| Crystal | Space group | Case | Functional | Remark | Result |
|---|---|---|---|---|---|
| initially bare GaAs(110), after adsorbing 2.2 HBr per nm² | - | removal of one surface atom as GaBr3(g), 1.35 nm² cell | HSE06//r²SCAN+rVV10 | not checked against measurements; an upper bound | minimum removal energy over the sites sampled, any ligands coming from the surface 2.67 eV |
| gallium antimonide | F-43m | interstitial Zn at the core of the 90° Shockley partial dislocation with Sb core atoms, Burgers vector 1/6⟨112⟩, line along ⟨110⟩, glide plane (111), core structure: glide set, with the double-period reconstruction, one defect per 17.3 Å of line | HSE06 on r²SCAN geometries | the same calculation in r2SCAN missed its lab check in Si; the core shifts or is rebuilt, so it depends on the defects' spacing; includes the potential of a charged line, which depends on the cell; an electronic state is unsure | Eb to the dislocation (Eb > 0 attractive), EF at midgap, q_core = -2, q_bulk = 0 1.07 eV |